DFT results

Compound  Symmetry  System  Theory  Remark  Result  measured
NbO  No. 221  (110) surface, 10.9 Å thick  PBE  doubtful: it includes the strain energy of another functional's geometry  surface formation energy 2.0 J/m2  -
CHfNNb  No. 156  -  r2SCAN  -  DOS within ~0.4 eV of E_F 0.171 states/eV per atom  -
AlCdGa₃MgO₈  No. 160  -  MACE-MPA-0+D3(BJ) (machine-learned potential)  -  ΔH_f -2.3 eV per atom  -
AsBrV  No. 156  -  MS2  -  magnetic moment 0.3 Bohr magnetons per atom  -
Bi2Sb2Se3Te3  Pm  -  MACE-MPA-0+D3(BJ) (machine-learned potential)  -  ΔH_f -0.3 eV per atom  -
AlGa₃Sb₄  No. 160  neutral antimony vacancy (VSb) (site 3 of 4), supercell size: 32 atoms, reference: pure elements  LDA  -  defect formation energy 2.8 eV  -
Al₂Ru₄TaTi  No. 166  -  PET-OMAD-S (machine-learned potential)  -  bulk modulus B 218 GPa  -
Ge₂MgO₆Zn  No. 146  -  PBE  -  Hill shear modulus 74.49 GPa; Young's modulus E in the Hill approximation 193.8 GPa; elastic stiffness c11 329.0 GPa; elastic stiffness c12 133.3 GPa  -
GeSi  No. 1  neutral germanium-on-silicon antisite defect (GeSi) (site 6 of 6), calculated in a cell of 48 atoms  LDA  -  theoretical width of the largest electronic gap close to E_F 0.549 eV; theoretical energy of the lowest unoccupied state relative to the highest occupied state 0.549 eV  Si0.5Ge0.5 (alloy, amorphous): optical gap = 1.45 eV (film, hydrogenated a-Si,Ge:H, about 50 at.% Ge, glow discharge, Tauc plot)
C₂SiZr  No. 186  -  PET-OMAD-S (machine-learned potential)  -  Hill shear modulus 56.21 GPa; Young's modulus E in the Hill approximation 151.0 GPa; elastic stiffness c11 260.1 GPa; elastic stiffness c12 99.40 GPa; elastic stiffness c13 103.8 GPa; elastic stiffness c33 312.4 GPa  -
3R-AgInO₂  -  (112̄0) surface, 8.2 Å thick  optB88-vdW  -  ionization energy 5.3 eV  -
N₄SiSnZn₂  No. 7  -  PBE+D3(BJ)  -  direction-averaged hole mass m_h (harmonic mean) 0.916 m0  -
AlGaSb₂  No. 160  neutral gallium vacancy (VGa), supercell size: 28 atoms, reference: pure elements  PBEsol  doubtful: it includes the strain energy of another functional's geometry  defect formation energy 2.6 eV  -
CuO₄Sr₂  No. 139  (001) surface, 18.3 Å thick  r2SCAN  -  average distance from each atom to its closest neighbor 2.094 Å; slab thickness d between the centres of the outermost atoms 16.15 Å; shortest interatomic distance 1.918 Å  -
Si₄TiZr  No. 38  (010) surface, 9.0 Å thick  PBE  doubtful: it includes the strain energy of another functional's geometry  surface formation energy 1.9 J/m2  -
CNbV  No. 156  neutral carbon vacancy (Vac(C)), calculated in a cell of 27 atoms  PBEsol  -  DOS within ~0.4 eV of E_F 0.721 states/eV per atom  -